{"formula": "IrPtAg2Al4", "sg": "P4mm", "xc": "LDA", "average DOS within approximately ±0.2 eV of the Fermi level [states/eV per atom]": 0.305}
{"formula": "Zr2NiGa", "sg": "P4/mmm", "xc": "SG4", "average DOS within approximately ±0.2 eV of the Fermi level [states/eV per atom]": 0.879, "mean magnitude of the group velocity on the Fermi surface [10⁵ m/s]": 2.942}
{"formula": "Hf2GaC", "sg": "R3m", "case": "at 2 GPa", "xc": "r2SCAN", "remark": "doubtful: the average over energy may be far from the value at the Fermi level itself, and can even change the other way", "average DOS within approximately ±0.2 eV of the Fermi level [states/eV per atom]": 0.242}
{"formula": "TiSi", "sg": "Cmmm", "case": "ε = +1.5% along [001], all other strain components zero", "xc": "SG4", "average DOS within approximately ±0.2 eV of the Fermi level [states/eV per atom]": 0.542, "mean magnitude of the group velocity on the Fermi surface [10⁵ m/s]": 4.319, "total energy per atom referenced to zero strain [meV atom⁻¹]": 2.359, "uniaxial tensile stress (negative in compression) [GPa]": 3.879}
{"formula": "UCuAs2", "sg": "P4/nmm", "xc": "LDA+SOC", "average DOS within approximately ±0.2 eV of the Fermi level [states/eV per atom]": 1.624, "maximum local spin moment [μ_B]": 1.383, "magnitude of the largest atomic orbital magnetic moment [μ_B]": 2.116}
{"formula": "VMn2GaO6", "sg": "R3", "case": "+0.8% biaxial strain in the (0001) plane", "xc": "PBEsol", "average DOS within approximately ±0.2 eV of the Fermi level [states/eV per atom]": 0.385, "spin polarisation near the Fermi level [%]": 99.47, "maximum local spin moment [μ_B]": 3.561, "total energy per atom referenced to zero strain [meV atom⁻¹]": 1.153, "average in-plane normal stress (+ tensile, − compressive) [GPa]": 2.734}
{"formula": "Pu2O2Te", "sg": "P-3m1", "xc": "LDA", "remark": "doubtful", "average DOS within approximately ±0.2 eV of the Fermi level [states/eV per atom]": 1.923, "spin polarisation near the Fermi level [%]": 98.61}
{"formula": "AlB4As3P2", "sg": "Fmm2", "xc": "GFN1-xTB (tight binding)", "remark": "doubtful: it relaxed to a cell whose proportions differ from the given one's by over 8%", "average DOS within approximately ±0.2 eV of the Fermi level [states/eV per atom]": 0.130}
{"formula": "ScHfAu4Si2", "sg": "Amm2", "xc": "r2SCAN", "average DOS within approximately ±0.2 eV of the Fermi level [states/eV per atom]": 0.266}
{"formula": "B4NP2Sb", "sg": "P3m1", "xc": "mBEEF", "average DOS within approximately ±0.2 eV of the Fermi level [states/eV per atom]": 0.098}
{"formula": "SnWS3Se", "sg": "R3m", "xc": "LDA", "average DOS within approximately ±0.2 eV of the Fermi level [states/eV per atom]": 0.086}
{"formula": "In2Ga2N2AsSb", "sg": "C2", "xc": "LDA", "average DOS within approximately ±0.2 eV of the Fermi level [states/eV per atom]": 0.083}
{"formula": "NbTiMoS6", "sg": "P3m1", "case": "+2% biaxial strain in (0001), no Poisson relaxation", "xc": "optB86b-vdW", "remark": "doubtful: the average over energy may be far from the value at the Fermi level itself, and can even change the other way", "average DOS within approximately ±0.2 eV of the Fermi level [states/eV per atom]": 0.527}
{"formula": "Co4Ga3Sn", "sg": "P4/mmm", "xc": "MS2", "average DOS within approximately ±0.2 eV of the Fermi level [states/eV per atom]": 0.461}
{"formula": "VCo3", "sg": "Pm-3m", "case": "(111) in-plane biaxial strain of +3%", "xc": "SOGGA", "average DOS within approximately ±0.2 eV of the Fermi level [states/eV per atom]": 0.965, "mean magnitude of the group velocity on the Fermi surface [10⁵ m/s]": 2.545, "total energy per atom referenced to zero strain [meV atom⁻¹]": 34.55, "average in-plane normal stress (+ tensile, − compressive) [GPa]": 16.67}
{"formula": "VCr5", "sg": "Cmmm", "xc": "rev-vdW-DF2", "average DOS within approximately ±0.2 eV of the Fermi level [states/eV per atom]": 0.595}
{"formula": "B31 NiSi", "case": "+5.4% shear deformation between [001] and [100]", "xc": "WC", "average DOS within approximately ±0.2 eV of the Fermi level [states/eV per atom]": 0.278}
{"formula": "Ti2NbVSi4", "sg": "Pmmm", "xc": "SCAN", "average DOS within approximately ±0.2 eV of the Fermi level [states/eV per atom]": 0.493}
{"formula": "La2Ni4GaAl3", "sg": "P-4m2", "case": "on the lattice of La2Pt4GaAl3", "xc": "r2SCAN", "average DOS within approximately ±0.2 eV of the Fermi level [states/eV per atom]": 0.926, "single-crystal elastic constant C11 [GPa]": 96.85, "single-crystal elastic constant C12 [GPa]": 42.16, "single-crystal elastic constant C13 [GPa]": 50.10, "single-crystal elastic constant C33 [GPa]": 63.92, "single-crystal elastic constant C44 [GPa]": -78.63}
{"formula": "Ca2SmIr", "sg": "Cmcm", "xc": "PBEsol", "average DOS within approximately ±0.2 eV of the Fermi level [states/eV per atom]": 3.065, "spin polarisation near the Fermi level [%]": 82.61, "maximum local spin moment [μ_B]": 5.537}
{"formula": "Ni6SiSb", "sg": "P4/mmm", "xc": "WC", "average DOS within approximately ±0.2 eV of the Fermi level [states/eV per atom]": 0.530}
{"formula": "NbPt3", "sg": "Pmmn", "case": "(001) in-plane biaxial strain of +1%", "xc": "vdW-DF2", "average DOS within approximately ±0.2 eV of the Fermi level [states/eV per atom]": 0.593}
{"formula": "TaRh", "sg": "P4/mmm", "xc": "PBEsol+SOC", "average DOS within approximately ±0.2 eV of the Fermi level [states/eV per atom]": 0.734}
{"formula": "ordered In0.5Ga0.5As", "sg": "Pmm2", "xc": "WC", "average DOS within approximately ±0.2 eV of the Fermi level [states/eV per atom]": 0.363}
{"formula": "La4RuAg3", "sg": "Pmm2", "xc": "PBEsol", "average DOS within approximately ±0.2 eV of the Fermi level [states/eV per atom]": 0.836, "arithmetic mean of the Voigt and Reuss shear moduli [GPa]": 14.79, "Hill-averaged Young's modulus [GPa]": 40.92, "polycrystalline Poisson's ratio ν (Hill average)": 0.383, "longitudinal acoustic velocity (polycrystalline average) [km/s]": 3.168, "shear sound speed (polycrystalline) [km/s]": 1.379}
{"formula": "ordered Hf0.5Ti0.5S0.5Se1.5", "sg": "Pm", "xc": "vdW-DF-C09", "average DOS within approximately ±0.2 eV of the Fermi level [states/eV per atom]": 0.124}
{"formula": "ordered Hf0.5Zr0.5GeAs", "sg": "P4mm", "xc": "OFR2", "average DOS within approximately ±0.2 eV of the Fermi level [states/eV per atom]": 0.336}
{"formula": "Nb8Re", "sg": "I4/mmm", "xc": "LDA", "average DOS within approximately ±0.2 eV of the Fermi level [states/eV per atom]": 1.153}
{"formula": "Hf5Bi4", "sg": "I4/m", "case": "(001) in-plane biaxial strain of +1.6%", "xc": "MS0", "average DOS within approximately ±0.2 eV of the Fermi level [states/eV per atom]": 0.900}
{"formula": "ScTaPt4Ga2", "sg": "P-6m2", "case": "pressure: 6 GPa", "xc": "r2SCAN", "average DOS within approximately ±0.2 eV of the Fermi level [states/eV per atom]": 0.408}
{"formula": "Ti2InN", "sg": "R3m", "case": "(11-20) in-plane biaxial strain of -3%", "xc": "HLE17", "average DOS within approximately ±0.2 eV of the Fermi level [states/eV per atom]": 0.635, "mean magnitude of the group velocity on the Fermi surface [10⁵ m/s]": 2.316}
{"formula": "MnPtNi2", "sg": "P4/mmm", "case": "on the lattice of MnPtPd2", "xc": "PBEsol", "average DOS within approximately ±0.2 eV of the Fermi level [states/eV per atom]": 0.954, "mean magnitude of the group velocity on the Fermi surface [10⁵ m/s]": 2.812, "spin polarisation near the Fermi level [%]": -25.98, "maximum local spin moment [μ_B]": 3.658, "orbital contribution to the magnetic moment of the most magnetic element [μ_B]": 0.039}